## AlIn2Se3 in P1
r2SCAN+D3(BJ) results
formation energy per atom: -0.73 eV/atom

## Ta5Ru in P4/mmm, #123
BLYP results
remark: doubtful: it includes the strain energy of another functional's geometry
formation energy per atom: -0.15 eV/atom

## In5N2P3 in Cm
r²SCAN results
formation energy per atom: -0.16 eV/atom

## LaRuSi2 in P21/m, #11
PBEsol results
formation energy per atom: -0.87 eV/atom

## TaNbGe in Pnma, #62
BEEF-vdW results
remark: doubtful: it includes the strain energy of another functional's geometry
formation energy per atom: -0.37 eV/atom

## beryllium diphosphide in P21/c, #14
r²SCAN results
formation energy per atom: -0.40 eV/atom

## VRuCoGa in F-43m, #216
WC results
remark: doubtful: it includes the strain energy of another functional's geometry
formation energy per atom: -0.32 eV/atom

## FeNb2S6 in C2/m, #12
r2SCAN+rVV10 results
remark: doubtful: it includes the strain energy of another functional's geometry
formation energy per atom: -1.00 eV/atom

## CuZnBi in F-43m, #216
PET-MAD-S 1.6 (machine-learned potential) results
formation energy per atom: 0.08 eV/atom

## ordered Cd0.5Zn0.5GeO3 in C2/c, #15
PBEsol results
formation energy per atom: -1.58 eV/atom

## ZrTiMoPd in F-43m, #216
HSE06 results
remark: doubtful: it includes the strain energy of another functional's geometry
formation energy per atom: -0.37 eV/atom

## CaAg2ZnF8 in C2/m, #12
PET-MAD-S 1.6 (machine-learned potential) results
formation energy per atom: -2.30 eV/atom